Computed values

gas-phase EI fragmentation AlCl(OSiH3) + e⁻ → [SiH3O]⁺ (rearrangement ion) + AlCl + 2e⁻; B2GP-PLYP-D3(BJ)//ωB97X-D3(BJ) (remark: not checked against measurements); thermochemical threshold energy at 0 K: 9.91 eV
AlH3Cl_ads → AlH2Cl_ads + H_ads on aluminum-terminated theta-phase CuAl2(001); optB88-vdW//rev-vdW-DF2 (remark: this method puts whole depositions too far uphill); reaction energy (each species adsorbed separately): 0.24 eV